Computed values

Formula; Space group; Method; CIELAB lightness L*; CIE a*; Colour coordinate b*; C* value in CIELAB color space
Sc8C3O3N; R-3m; r2SCAN meta-GGA; 63; -1; -3; 3
PtIn3; Cmcm; r2SCAN meta-GGA; 86; 2; -1; 3
ScRh2Ge2; I4/mmm; r2SCAN meta-GGA; 76; 3; 4; 5
Ca2Ag2In; P4/mbm; r2SCAN meta-GGA; 84; -7; 5; 9
Ca2IrAl3; R-3m; r2SCAN meta-GGA; 80; 6; 8; 10
Mg2Ag2Bi; P4/mbm; r2SCAN meta-GGA; 91; -2; 2; 2
Zr2Ni3Ga; P63/mmc; r2SCAN meta-GGA; 82; -1; 2; 2
MgHfPdCu; F-43m; r2SCAN meta-GGA; 69; 8; 2; 9
FeNiRh6; P4/mmm; r2SCAN meta-GGA; 90; 0.00; 1; 1
Cu2HgSnTe2S2; Fmm2; r2SCAN+rVV10; 63; -1; 1; 1
V4WRu3; Pmmm; r2SCAN meta-GGA; 82; 1; -2; 2
Sc2FeZn3; R-3m; r2SCAN meta-GGA; 78; 1; 7; 7
TiMoAuAl; Pmmm; r2SCAN meta-GGA; 76; 3; -2; 3
Sm3Tl5; Cmcm; r2SCAN meta-GGA; 80; 1; 1; 1
Sc6As2PTe3; C2/m; r2SCAN meta-GGA; 64; 1; 0.00; 1
Mg3Ni9GeC2; P-3m1; r2SCAN meta-GGA; 79; 0.00; 13; 13